Calculated properties

Crystal; Symmetry; Functional; Formation energy [eV per atom]
NSO3F3; P1; r²SCAN+D4; -0.94